Simulation summary

face-centered cubic gold, Nb$_\text{Au}$, 1 in every 27 substituted / DFT-PBEsol / density of electronic states g(E) within roughly 0.4 eV on either side of the Fermi level 0.487 states/eV per atom
InAgZr$_6$ [Pm$\bar{3}$, No. 200] / hybrid DFT (HSE06) / density of electronic states g(E) within roughly 0.4 eV on either side of the Fermi level 0.730 states/eV per atom
Ca6YSe8 [I4/mmm], Cd substituting for Ca, 1 in 12 / r2SCAN+SOC / density of electronic states g(E) within roughly 0.4 eV on either side of the Fermi level 0.397 states/eV per atom
Al$_3$Pd$_5$ [P6$_3$/mcm, No. 193], neutral Vac$_\text{Pd}$ (15-fold site), 32-atom simulation cell / DFT-PBEsol / density of electronic states g(E) within roughly 0.4 eV on either side of the Fermi level 0.334 states/eV per atom
Ba2IrGaN [P4/mmm] / vdW-DF3-opt1 / density of electronic states g(E) within roughly 0.4 eV on either side of the Fermi level 0.602 states/eV per atom
Al$_6$NiCu$_3$ [Amm2, No. 38] / OFR2 / density of electronic states g(E) within roughly 0.4 eV on either side of the Fermi level 0.378 states/eV per atom
RhAl6Ge2 [P31m], neutral Al vacancy (11-fold site), 54-atom cell / DFT (r2SCAN) / density of electronic states g(E) within roughly 0.4 eV on either side of the Fermi level 0.212 states/eV per atom
IrTiSc [Pnma, No. 62] / DFT (r2SCAN) / density of electronic states g(E) within roughly 0.4 eV on either side of the Fermi level 0.893 states/eV per atom
Ni$_9$CoMn$_2$ [P4/mmm, No. 123] / DFT (r2SCAN) / density of electronic states g(E) within roughly 0.4 eV on either side of the Fermi level 0.724 states/eV per atom / DOS spin polarization near E$_F$ -56.62 % / maximum local spin moment 3.645 Bohr magnetons
Mg9In2Sn [P4/mmm], neutral Mg vacancy (site 2 of 4), 24-atom cell / hybrid DFT (HSE06) / density of electronic states g(E) within roughly 0.4 eV on either side of the Fermi level 0.365 states/eV per atom
Bi$_2$SnZn [I$\bar{4}$2d, No. 122], Pb$_\text{Sn}$, 1 in every 8 substituted / DFT (LDA) / density of electronic states g(E) within roughly 0.4 eV on either side of the Fermi level 0.164 states/eV per atom
AuIn2 [Fm-3m], Ag substituting for In, 12.5% Ag / r2SCAN+D3(BJ) / density of electronic states g(E) within roughly 0.4 eV on either side of the Fermi level 0.357 states/eV per atom